First-principles data

At the DFT-r2SCAN level, a neutral vacancy on the Sn sublattice (V_Sn) (4-fold site) in Se3Sn2 [Cc, no. 9] (supercell size: 30 atoms, chemical potential limit: Se-rich) shows a formation energy E_f of 0.67 eV.
At the DFT-HSE06 level, Zn substituting for Fe in Sr3Fe3Si2SbO14 [P321] (1 in 6) (remark: not the ground state) shows a calculated largest gap near EF of 2.584 eV, a calculated E_LUMO − E_HOMO of 0.266 eV, a net μ_spin per cell of 24 μ_B and a maximum site-projected spin moment of 4.041 μ_B.
In experiments on undoped TaN (ε, hexagonal, P-62m), the band gap is 0 eV (a metal, no gap). At the DFT-PBEsol level, O substituting for N in TaN [I41md] (1 in 18) (remark: doubtful: the k-points may have missed a band edge, or a crossing of bands) shows a calculated largest gap near EF of 0.577 eV.
At the MVS level, the BCr2(101) surface [I4/mcm, no. 140] (6.5 Å thick) shows a near-Fermi-level density of states (DOS, window half-width ≈ 0.2 eV) of 0.914 states/eV per atom.
At the r2SCAN+rVV10 level, As2Co2CuO8 [P-1, no. 2] shows a magnetic moment of 0.54 μ_B/atom.
At the DFT-PBEsol level, the Ni4Pd3Pt(100) surface [I4/mmm, no. 139] (3.8 Å thick) shows a magnetic moment of 0.57 μ_B/atom.
At the HLE17 level, As5Ga5In2P2 [Cm, no. 8] shows a calculated largest gap near EF of 0.568 eV and a calculated E_LUMO − E_HOMO of 0.568 eV.
At the DFT-HSE06 level, a Ti-on-vanadium substitution (Ti_V) in gurimite (Ba3O8V2) (sublattice concentration 1/4) (remark: doubtful: it includes the strain energy of another functional's geometry) shows a substitutional energy of 2.43 eV.
At the DFT-PBEsol level, an I-on-S substitution (I_S) (site 3 of 3) in ordered Mg0.25Cd0.75S0.75Se0.25 [Pm, no. 6] (sublattice concentration 1/12) shows a substitutional energy of 1.32 eV.
At the DFT-r2SCAN level, Al3Mg3Zn [P63/m, no. 176] shows a unit-cell edge length a of 7.869 Å, a unit cell dimension c of 4.726 Å, a mass per unit volume of 2.873 g/cc, a mean nearest-neighbour (NN) spacing of 2.871 Å and a shortest interatomic distance of 2.846 Å.
According to PET-OMAD-S (machine-learned potential), a neutral Sb vacancy (next to 2 B) in InB4Sb5 [Cm] (30-atom cell, from the pure elements) has a formation energy E_f of 1.13 eV.
According to DFT-PBEsol, LaSb2Ti [P4/nmm, no. 129] has a near-Fermi-level density of states (DOS, window half-width ≈ 0.2 eV) of 0.784 states/eV per atom, a shear modulus (VRH average) of 40.59 GPa, an E_Hill of 103.3 GPa, a C11 of 113.8 GPa, a C12 of 62.81 GPa and a C13 of 54.62 GPa.
According to r2SCAN+rVV10, CdSn2S3 [I4/mmm] has a near-Fermi-level density of states (DOS, window half-width ≈ 0.4 eV) of 0.063 states/eV per atom.
According to DFT-r2SCAN, a thin film exposing the (010) face of Si4Sr5 (~7 Å thick) has a near-Fermi-level density of states (DOS, window half-width ≈ 0.2 eV) of 0.597 states/eV per atom.
At the DFT-PBEsol level, a Se-on-Cu substitution (Se_Cu) in chalcopyrite BCuS2 (sublattice concentration 1/8) (remark: doubtful) shows a substitutional energy of 3.70 eV.
At the r2SCAN+D3(BJ) level, an I-on-Se substitution (I_Se) (site 6 of 6) in ordered HfS0.25Se1.5Te0.25 [P3m1, no. 156] (sublattice concentration 1/24) shows a near-Fermi-level density of states (DOS, window half-width ≈ 0.4 eV) of 0.210 states/eV per atom.